Calculated properties

crystal  symmetry  case  functional  remark  result  lab value
C54 TiSi2  Fddd  (311) surface  r²SCAN  -  work function Φ 4.14 eV  TiSi2 (Fddd): work function 4 eV (approximate mid-value of reported values)
Re$_{2}$Zr (11$\bar{2}$9) surface  #166  -  r²SCAN  -  E$_{surf}$ 3.02 J m-2  -
Mo$_{4}$W$_{5}$Ta$_{3}$  #12  -  r²SCAN  -  calculated bandgap energy 0.00 eV  -
Ra3Sn2Te6  R-3c  compare: mixture  PBEsol against the same mixture relaxed again  -  PBEsol energy relative to the mixture of competing phases 64 meV atom⁻¹  -
BaSc4Os2SnGe  P4/nmm  (001) surface  r²SCAN  -  work function Φ 1.98 eV  -
Cu$_{4}$ScAs$_{2}$  #136  -  r²SCAN  -  calculated bandgap energy 0.00 eV  -
MgCa$_{2}$Ba$_{2}$Si$_{2}$N$_{6}$  #15  -  HSE06  -  calculated bandgap energy 3.27 eV  -
Bi$_{2}$Ba$_{5}$Te$_{2}$  #146  -  r2SCAN+rVV10  -  compression modulus 28 GPa  -
GaCuAgBS$_{4}$  #7  -  HSE06  -  calculated minimum direct band gap 2.96 eV  -
Cs2InAlF6  Fm-3m  (111) surface  r2SCAN+rVV10  -  ionization energy 5.09 eV  -
Be$_{49}$C$_{17}$N$_{10}$ (111) surface  #216  -  r²SCAN  -  E$_{surf}$ 1.32 J m-2  -
CoBe  Pm-3m  interstitial H  r²SCAN  -  H binding energy (one added atom) -0.17 eV; ΔV$_{rel}$(H_i) 4.1 Å³; net cell magnetic moment change ΔM for one added H atom -0.87 Bohr magnetons  -
NbZr$_{2}$ScN$_{4}$  #119  H$_{i}$ center  r²SCAN  -  H binding energy (one added atom) -1.64 eV; ΔV$_{rel}$(H_i) 3.0 Å³; net cell magnetic moment change ΔM for one added H atom 0.00 Bohr magnetons  -
ZrAlTe$_{2}$ (01$\bar{1}$3) surface  #164  -  r²SCAN  perhaps lowered by a distortion  E$_{surf}$ 0.09 J m-2  -
TaNaSe$_{2}$  #194  -  HSE06  -  calculated minimum direct band gap 1.72 eV; bandgap calculated with spin–orbit coupling (SOC) 0.88 eV  -
Sc8C4S2IBr  Pmm2  -  r²SCAN  -  magnetization M 0.00 μB per atom  -